DFT results

| Compound | Case | Functional | Remark | Result |
|---|---|---|---|---|
| bare 4H-SiC(11-20) | Si atom (in SiH3; bonded to 3 H, and to C of the surface) of reacted SiH4 (split into SiH3 (on C) and H (on Si)), areal coverage of 0.93 per square nanometer | PBEsol ΔSCF on r²SCAN+rVV10 geometries | not checked against measurements; other products may be lower | silicon 2p3/2 core-electron binding energy shift (ΔCEBE) from Si bonded to 4 H in gaseous SiH4 -0.70 eV |
| amorphous SiO2 with 4.1 OH per nm² | Si atom (in a molecule with no bond to the surface; bonded to 4 I) of intact adsorbed SiI4, coverage 0.69 per nm² | HSE06 ΔSCF on r²SCAN+rVV10 geometries | not checked against measurements; one small patch, and a learned potential made the glass; the surface is metastable, as it has a lower form | silicon 2p3/2 core-electron binding energy shift (ΔCEBE) from Si bonded to 4 I in gaseous SiI4 -0.70 eV |
| AlN(10-10), with one NH2 on each top Al and one H on each top N | Si atom (bonded to 4 Cl, and to 2 N of the surface) of intact adsorbed SiCl4, coverage 1.08 per nm² | HSE06 ΔSCF on r²SCAN+rVV10 geometries | not checked against measurements | silicon 2p3/2 core-electron binding energy shift (ΔCEBE) from Si bonded to 4 Cl in gaseous SiCl4 -3.47 eV |
| OH-terminated m-HfO2(-111) (terminal OH: 2.3 nm⁻², bridging OH: 2.3 nm⁻²) | Si atom (in H3OSi; bonded to 2 H and O, and to 2 O of the surface) of the adsorbed product of the step O-SiH2(NEt2)* + H2O → O-SiH2(OH)* + HNEt2 (earlier: SiH2(NEt2)2 binds at O-H and loses NEt2 as HNEt2), areal coverage of 0.76 per square nanometer | PBEsol ΔSCF on r²SCAN+rVV10 geometries | not checked against measurements; the product may have lower forms | ΔEB Si 2p3/2 relative to SiH2(NEt2)2 in the gas phase, Si with 2 H and 2 N neighbours 0.43 eV |